Calculated properties

Q: What does ωB97M-V//ωB97X-D3(BJ) give for gaseous Ir(C5Me5)(CO) (name: carbonyl(pentamethylcyclopentadienyl)iridium) (remark: a ground state's spin is unsure)?
A: The spin multiplicity of the lowest electronic state is 3.

Task: estimate the ωB97M-V//ωB97X-D3(BJ) result for gaseous RuCpEt⁻ (anion of: (cyclopentadienyl)(ethyl)ruthenium).
Answer: spin multiplicity of the lowest electronic state 2

Q: What does ωB97M-V//ωB97X-D3(BJ) give for gaseous TaO(NH2)2⁻ (anion of: diamidooxotantalum)?
A: The spin multiplicity of the lowest electronic state is 1.

Q: What does ωB97M-V//ωB97X-D3(BJ) give for gaseous VO(OH)2⁻ (anion of: dihydroxooxovanadium)?
A: The spin multiplicity of the lowest electronic state is 3.

Q: What does ωB97M-V//ωB97X-D3(BJ) give for gaseous SnH(SiH3) (name: hydrido(silyl)tin)?
A: The spin multiplicity of the lowest electronic state is 1.

Q: What does ωB97M-V//ωB97X-D3(BJ) give for gaseous MoCl2(OEt)⁻ (anion of: dichloro(ethoxo)molybdenum)?
A: The spin multiplicity of the lowest electronic state is 5.

Task: estimate the ωB97M-V//ωB97X-D3(BJ) result for gaseous CoCp(CO)(NH3)⁻ (in loosely held pieces, anion of: ammine(carbonyl)(cyclopentadienyl)cobalt) (remark: spin-contaminated).
Answer: spin multiplicity of the lowest electronic state 2

Task: estimate the ωB97M-V//PBE0-D3(BJ) result for gaseous PbMe2.
Answer: ground-state spin multiplicity, M = 2S + 1 1

Q: What does ωB97M-V//ωB97X-D3(BJ) give for gaseous FeI2⁺ (cation of: iron diiodide) (remark: a ground state's spin is unsure)?
A: The spin multiplicity of the lowest electronic state is 6.

Task: estimate the ωB97M-V//ωB97X-D3(BJ) result for gaseous Ru(dmpd) (name: (2,4-dimethylpentadienyl)ruthenium).
Answer: spin multiplicity of the lowest electronic state 2

Task: estimate the ωB97M-V//PBE0-D3(BJ) result for gaseous [MoBr5]2 (remark: a ground state's spin is unsure).
Answer: ground-state spin multiplicity, M = 2S + 1 3

Task: estimate the ωB97M-V//ωB97X-D3(BJ) result for gaseous IrF3⁺ (cation of: iridium trifluoride) (remark: a ground state's spin is unsure).
Answer: spin multiplicity of the lowest electronic state 2

Q: What does ωB97M-V//ωB97X-D3(BJ) give for gaseous CrO2F⁻ (anion of: fluorodioxochromium)?
A: The spin multiplicity of the lowest electronic state is 3.

Task: estimate the ωB97M-V//ωB97X-D3(BJ) result for gaseous MoCl2Br⁺ (cation of: bromodichloromolybdenum).
Answer: spin multiplicity of the lowest electronic state 3

Q: What does ωB97M-V//ωB97X-D3(BJ) give for gaseous La(iPr-fmd)2⁺ (cation of: bis(N,N'-diisopropylformamidinato)lanthanum)?
A: The spin multiplicity of the lowest electronic state is 1.

Task: estimate the ωB97M-V//ωB97X-D3(BJ) result for gaseous MoCl2Br (name: bromodichloromolybdenum).
Answer: spin multiplicity of the lowest electronic state 4